## ZrAuZn11 (C2/m)
r2SCAN results
N(E$_{F}$): 0.21 per eV per atom